Within r2SCAN-D4//ωB97X-D3(BJ), the prereaction complex for the ligand exchange SiBr(CH3)3(g) + Al(CH3)3(g) → Si(CH3)4(g) + Al(CH3)2Br(g) (spin multiplicity 1) (remark: not checked against measurements) is found to have a relative enthalpy at 298 K (vs. separated reactants) of -34.8 kJ/mol.

Within LC-ωPBE-D3(BJ)/SMD//B3LYP-D4, the aqueous cleavage of the Al-N bond of Al(OH)2(H2O)-NHAl(OH)2(H2O) (a cluster model of AlN) by oxalic acid (3 extra explicit H2O, [etchant] = 1 M, incoming ligand coordinates to the metal first) (remark: this method missed its lab check; includes the metal's uptake of water; the metal may hold too few waters; forms with a further bridge, which can be much lower, were left out) is found to have a G_rel of the reactant complex (RC) at 25 °C, with the infinitely separated reactants set to zero of -42.4 kJ/mol, a G(TS1) − G(separated reactants) for Al–O formation at 25 °C of -7.7 kJ/mol, a ΔG for forming the first intermediate, with the bond unbroken and a new non-water ligand on the metal, from the separate reactants at 25 °C of -55.8 kJ/mol, a Gibbs free energy of the second intermediate (bond intact, new non-water ligand on the metal) relative to the separated reactants at 25 °C of -101.9 kJ/mol, a Gibbs free energy of TS3 (Al-N bond cleavage) relative to the separated reactants at 25 °C of -25.0 kJ/mol and a G(product complex) − G(separated reactants) at 25 °C of -136.3 kJ/mol.

Cl on S's site next to Na on Zn's site in zinc-blende ZnS [F-43m] (in its lowest form at each charge) was studied in r2SCAN (remark: not checked against measurements), where its relaxation volume ΔV_rel of the 0 charge state equals 15.4 Å3, its slope of the defect formation energy versus biaxial strain in the (001) plane (tensile positive) for charge state 0 equals -61 meV/%, its strain sensitivity of the defect formation energy under [110] uniaxial tensile stress, signed minimum over orientations (q = 0) equals -31 meV/% and its strain derivative of the defect formation energy for uniaxial stress along [110] (tensile strain positive), charge state 0, maximum over defect orientations equals -31 meV/%.

Within rev-vdW-DF2, HCOOH adsorbed on Mo(110) with a precoverage of 2.7 CH2CHCH2 nm⁻² (lateral cell area: 1.12 nm²) is found to have a work function change upon adsorption, ΔΦ of -0.14 eV.

Within r2SCAN molecular dynamics, the recoil ejection of Zn from the surface of fluorinated wurtzite ZnO(0001), with 5.6 bridging F per nm² (kick along the outward normal to the Zn atom, which has 3 Zn-O and 2 Zn-F bonds to the surface and lies 1.10 Å below the highest atom, 1.08 nm² cell at 0 K, one trajectory after a recoil of 5.727 eV) is found to have a potential energy change at 14.23 fs of 0.82 eV, a potential energy change at 26.84 fs of 1.97 eV, a potential energy change at 44.58 fs of 3.12 eV, a potential energy change at 71.58 fs of 3.82 eV, a potential energy change at 119.58 fs of 4.01 eV and a potential energy change at 173.58 fs of 5.02 eV.

Within collision-limit rate theory on ωB97M-V//ωB97X-D3(BJ), the gas-phase ligand-exchange reaction GaH2(CH3) + BH3 → GaH3 + BH2CH3 (remark: not checked against measurements; no saddle was found, and the real rate may be far lower; the pair may be trapped as a complex) is found to have a log10 rate constant (upper bound, cm3 molecule-1 s-1, 100 °C, high-P limit) of -9.2, a log10 rate constant (upper bound, cm3 molecule-1 s-1, 200 °C, high-P limit) of -9.1, a log10 rate constant (upper bound, cm3 molecule-1 s-1, 300 °C, high-P limit) of -9.1 and a log10 rate constant (upper bound, cm3 molecule-1 s-1, 400 °C, high-P limit) of -9.1.

Within rev-vdW-DF2, the band of the Si-O stretch of OH bonded to Si (mixed with the motion of the slab's own bonds; bend of OH bonded to Si; 2 modes per cell) at the reacting site before the step O-SiMe3* + GaMe3 → O-GaMe2* + SiMe4 (earlier: SiMe3(NMe2) binds at O-H and loses NMe2 as HNMe2) on α-cristobalite SiO2(101) with 4.9 single silanols per nm² (1.6 nm² cell) (remark: such values missed their lab check in r2SCAN+rVV10) is found to have a mean harmonic wavenumber weighted by IR intensity of 948 cm⁻¹.

An O atom (bonded to 1 In and 2 Ga; 3.94 Å from the defect) at an O vacancy holding two H (charge +2; as one H on metal and a hydroxyl; the missing O was bonded to 3 Ga; nearest metals Ga at 1.9 Å, Ga at 2.2 Å, Ga at 2.3 Å, In at 3.5 Å and Ga at 3.7 Å) in a-InGaO (In:Ga = 1:5) was studied in LAK on r2SCAN geometries (remark: such values missed their lab check; a learned potential made the glass), where its C_Q (e²qQ/h) of ¹⁷O equals 4.28 MHz.

Interstitial fluorine complexed with gallium-site manganese in gallium nitride GaN (charge +2, spin 1/2, about Cs symmetry, nucleus: Ga with 4 N at 1.90 to 2.03 Å, 3.51 Å from the atom with the most spin) was studied in DD-PBE0 on HSE06 geometries (remark: may be spin-contaminated; the isotropic part lacks core polarization), where its gallium-69 contact hyperfine constant equals 33.8 MHz and its Ga-69 dipolar hyperfine constant A_dip (A∥ = A_iso + 2A_dip) equals -1.54 MHz.

Within HSE06 on r2SCAN geometries, an O atom (bonded to 2 In and 2 Zn; 2.28 Å from the defect) at an O vacancy holding two H (charge 0; as two H on metals; the missing O was bonded to 1 In, 1 Ga and 2 Zn; nearest metals Ga at 1.8 Å, Zn at 2.1 Å, In at 2.4 Å, Zn at 2.6 Å and Ga at 3.3 Å) in amorphous multicomponent oxide with In, Ga and Zn cations in a mole ratio of 1:1:4 (remark: such values missed their lab check; a learned potential made the glass) is found to have a C_Q (e²qQ/h) of ¹⁷O of 2.42 MHz.

the aqueous cleavage of the Ge-Ge bond of Ge(GeH3)3-GeH3 (a cluster model of germanium) by F⁻ with NH4⁺ (3 further explicit waters, etchant at 1 mol/L, its parts already together, direct path with no adduct) was studied in ωB97M-V/SMD//B3LYP-D4 (remark: this method missed its lab check; ωB97M-V's barriers for Ge and SiGe are far above those from measured etch rates), where its gas-phase electronic contribution to the activation free energy at 25 °C equals 79.8 kJ/mol, its ΔΔG‡_solv (continuum model, 25 °C) equals 51.6 kJ/mol, its ZPE part of the Gibbs barrier (25 °C) equals -15.4 kJ/mol, its finite-temperature enthalpy correction to the Gibbs free energy barrier (without ZPVE) at 25 °C equals 3.7 kJ/mol and its entropy term (-TΔS) of the free energy barrier at 25 °C equals 48.8 kJ/mol.

Within HSE06 on r2SCAN geometries, the metal with the most spin at an O vacancy holding one H (charge 0; with one electron trapped on metals) in amorphous In-Ga-Zn oxide (In:Ga:Zn = 2:1:2) (remark: not checked against measurements; a learned potential made the glass; this method's Ga and In couplings were 30 to 70% too small in two measured radicals; the isotropic part lacks core polarization; such forms are almost never the stable ones; some sites may ionize in a larger cell; some sites have a separate and much higher structure than the next lower charge's) is found to have an isotropic ¹¹⁵In hyperfine coupling, mean over 8 sites where that is In of 4622 MHz, a minimum ¹¹⁵In a_iso across the 8 sites where that metal is indium of 2023 MHz, an A_iso(¹¹⁵In) (max. of 8 sites where that metal is In) of 6997 MHz, a scatter (1σ) of the isotropic ¹¹⁵In hyperfine coupling over 8 sites where that is In of 1883 MHz, a Fermi contact term for ¹¹⁵In, mean over the 3 sites bonded to 3 O of 5464 MHz and a Fermi contact term for ¹¹⁵In, mean over the 5 sites bonded to 4 O of 4116 MHz.

Nb migration by the interstitial mechanism in Ti3SiC2 [P63/mmc] was studied in RPBE on r2SCAN geometries (remark: not checked against measurements; a lower, disordered structure isn't counted), where its migration energy in the (001) plane equals 0.32 eV, its transition-state solution energy of Nb, highest saddle, vs. elemental bulk Nb equals 2.79 eV, its E_int − E_min, with E_int for the true interstitial and E_min for the lowest-energy form, on a host site equals 0.04 eV and its migration barrier for purely interstitial diffusion, without occupying a host lattice site equals 0.88 eV.

A surface In atom (bonded to 5 O; 1.5 Å below the adsorbate-free surface's top heavy atom) beside the adsorbed product of the step O-H* + Si2Cl6 → O-Si(SiCl3)Cl2* + HCl (SiCl3 = trichlorosilyl) on hydroxylated bixbyite In2O3(111), with 3.4 bridging OH per nm² (coverage 0.56 per nm²) was studied in HSE06 ΔSCF on r2SCAN+rVV10 geometries (remark: its lab check passed, but had no case like this; the product may have lower forms), where its In 3d5/2 BE shift from the substrate signal equals 0.53 eV.

The reaction NH3(g) → N(surface) + 3/2 H2(g) on initially bare W(110), after adsorbing 3.5 N per nm² (0.85 nm² cell) was studied in rev-vdW-DF2//r2SCAN+rVV10 (remark: r2SCAN+rVV10 missed its lab check), where its average reaction energy from zero to this coverage equals -1.23 eV.

A Cl atom (in Cl5Si2; bonded to Si; Cl-Si 2.04 Å; one of 2 alike) of the adsorbed product of the step O-H* + Si2Cl6 → O-Si(SiCl3)Cl2* + HCl (SiCl3 = trichlorosilyl) on HfO2(001) (monoclinic, hydroxylated, bridging OH at 7.6 nm⁻²) (coverage 0.95 × 10¹⁴ cm⁻²) was studied in HSE06 ΔSCF on r2SCAN+rVV10 geometries (remark: not checked against measurements; the product may have lower forms), where its EB(Cl 2p3/2) − EB(Cl 2p3/2, Cl bonded to Si in Si2Cl6 gas) equals -1.87 eV.

Within r2SCAN, a Ga atom (bonded to 5 O; 4.00 Å from the defect) at interstitial H (charge -1; as a hydroxyl; nearest metals Zn at 2.3 Å, Ga at 2.4 Å, Ga at 2.5 Å, Zn at 2.6 Å and Ga at 3.3 Å) in a-GaZnO (Ga:Zn = 2:1) (remark: not checked against measurements; a learned potential made the glass; it may ionize in a larger cell; metals trap two of the electrons; without the cell's charged background, about 0.2 eV higher per unit of positive charge; with the core hole its sign may differ) is found to have an initial-state chemical shift of the Ga 1s binding energy from its mean in the defect-free film of 0.22 eV and a defect-induced initial-state shift in the Ga 1s binding energy of the same atom of 0.13 eV.

Within r2SCAN, an O atom (bonded to 1 In and 3 Zn; 3.35 Å from the defect) at interstitial H (charge +1; as a hydroxyl; nearest metals Zn at 2.4 Å, Zn at 2.5 Å, Zn at 2.7 Å, In at 2.8 Å and Zn at 3.0 Å) in a-InZnO (In:Zn = 1:3) (remark: not checked against measurements; a learned potential made the glass; without the cell's charged background, about 0.2 eV higher per unit of positive charge; with the core hole its sign may differ) is found to have an initial-state chemical shift of the O 1s binding energy from its mean in the defect-free film of 0.11 eV and a defect-induced initial-state shift in the O 1s binding energy of the same atom of 0.16 eV.

tetragonal (P42/nmc) ZrO2 with N on 3.12% of the anion sites and compensating vacancies on 1.56% of the O sites (clamped to the polar phase's (001) plane at +2% biaxial strain, in its own lowest orientation, Zr32O61N2 cell) was studied in HSE06 on r2SCAN+rVV10 geometries (remark: not checked against measurements; the tetragonal cell is distorted, and is tetragonal only on average), where its top of the occupied states relative to that of the polar orthorhombic Pca2_1 film, anion-aligned equals 0.28 eV and its anion-aligned conduction band edge, with the polar Pca21 film's conduction band edge as zero equals 0.46 eV.

the elementary step SiH2I2* → SiH2I* + I* on the F-precovered (5.1 per nm²) Si-terminated PtSi(011) surface, axes b < a < c (lateral cell area: 1.58 nm²) was studied in rev-vdW-DF2 (remark: not checked against measurements; it may split as it lands), where its ΔE of reaction with adsorbates at infinite separation equals -0.05 eV.

The N_i–P_Ru defect pair in Ru [#194] (96-atom host supercell, defects separated by 2.48 Å, no host atom adjacent to both, 5 ruthenium atoms next to the nitrogen) was studied in r2SCAN, where its off-center displacement of P equals 0.56 Å.

Within r2SCAN, interstitial chlorine (Cl_i) diffusion in niobium boride NbB2 [#191] (at the top of the highest barrier on the 3D diffusion pathway, 2 B and 2 Nb neighboring Cl) (remark: the real crystal is probably full of vacancies, unlike this ideal one) is found to have a lower local-mode energy ħω_⊥ of chlorine transverse to the path (frozen host) of 63 meV and a higher vibrational energy ħω of Cl perpendicular to the migration path (host atoms fixed) of 65 meV.

Within B2GP-PLYP-D3(BJ)//ωB97X-D3(BJ), the gas-phase ion-pair formation e⁻ + CoCp(vtms) → CoCp⁻ + SiMe3(vinyl)⁺ + e⁻ (vtms: vinyltrimethylsilane) (remark: not checked against measurements; spin-contaminated; a structure keeps a stray imaginary mode) is found to have a reaction threshold energy from thermochemistry at 0 K of 9.87 eV.

An O atom (bonded to 2 Hf at 2.00 to 2.20 Å and 1 Ta at 2.02 Å; 3.7 Å from the defect's centre; 1.8 Å into the monoclinic HfO2(001) from the electrode's outer plane) at Al on Hf's site (3.2 Å into the monoclinic HfO2(001) from the electrode's outer plane) in a stack of TaN(001)/monoclinic HfO2(001)/TaN(001) was studied in r2SCAN (remark: one small model of the interface; the stack has a lower, rebuilt form; includes a wider rearrangement of the stack; atoms move off their sites), where its net atomic charge of O from Bader analysis of the ground state equals -1.32 e and its electron gain on the core-hole atom in bands within about 1 eV of the Fermi level equals 0.00.